gaseous ZrO, name: zirconium monoxide; binary-encounter-Bethe (BEB) theory on G0W0 levels//ωB97X-D3(BJ) (remark: not checked against measurements; a ground state's spin is unsure; spin-contaminated); maximum total electron ionization cross section σ_max: 7.66 Å²; electron energy at the peak of the ionisation cross section: 61 eV
gaseous SeH(OiPr), name: hydrido(isopropoxo)selenium; binary-encounter-Bethe (BEB) theory on Hartree-Fock orbitals with an ωB97M-V threshold (remark: this method missed its lab check); maximum total electron ionization cross section σ_max: 13.5 Å²
gaseous FeF(CO), name: carbonylfluoroiron; binary-encounter-Bethe (BEB) theory on G0W0 levels//ωB97X-D3(BJ) (remark: not checked against measurements); maximum total electron ionization cross section σ_max: 8.29 Å²; electron energy at the peak of the ionisation cross section: 106 eV
gaseous TaCl5(NHMe2), name: pentachloro(dimethylamine)tantalum; binary-encounter-Bethe (BEB) theory on G0W0 levels//ωB97X-D3(BJ) (remark: not checked against measurements); maximum total electron ionization cross section σ_max: 30.4 Å²; electron energy at the peak of the ionisation cross section: 70 eV
gaseous Ta(OEt), name: ethoxotantalum; binary-encounter-Bethe (BEB) theory on G0W0 levels//ωB97X-D3(BJ) (remark: not checked against measurements); maximum total electron ionization cross section σ_max: 15.0 Å²; electron energy at the peak of the ionisation cross section: 62 eV
gaseous Si(NMe2)2(OH), name: bis(dimethylamido)(hydroxo)silicon; binary-encounter-Bethe (BEB) theory on Hartree-Fock orbitals with an ωB97M-V threshold (remark: this method missed its lab check); maximum total electron ionization cross section σ_max: 20.0 Å²
gaseous InF3(SMe2), name: (dimethyl sulfide)trifluoroindium; binary-encounter-Bethe (BEB) theory on Hartree-Fock orbitals with an ωB97M-V threshold (remark: this method missed its lab check); maximum total electron ionization cross section σ_max: 14.1 Å²
gaseous ClF4, name: chlorine tetrafluoride; binary-encounter-Bethe (BEB) theory on G0W0 levels//ωB97X-D3(BJ) (remark: this method missed its lab check); maximum total electron ionization cross section σ_max: 7.92 Å²
gaseous SnH2(OMe2), name: (dimethyl ether)dihydridotin; binary-encounter-Bethe (BEB) theory on Hartree-Fock orbitals with an ωB97M-V threshold (remark: this method missed its lab check); maximum total electron ionization cross section σ_max: 12.4 Å²
gaseous MgBr(NH2), name: amidobromomagnesium; binary-encounter-Bethe (BEB) theory on G0W0 levels//ωB97X-D3(BJ) (remark: this method missed its lab check); maximum total electron ionization cross section σ_max: 10.2 Å²
gaseous FeI2(CO), name: carbonyldiiodoiron; binary-encounter-Bethe (BEB) theory on G0W0 levels//ωB97X-D3(BJ) (remark: not checked against measurements); maximum total electron ionization cross section σ_max: 17.0 Å²; electron energy at the peak of the ionisation cross section: 64 eV
gaseous CaO, name: calcium monoxide; binary-encounter-Bethe (BEB) theory on Hartree-Fock orbitals with an ωB97M-V threshold (remark: this method missed its lab check); maximum total electron ionization cross section σ_max: 8.14 Å²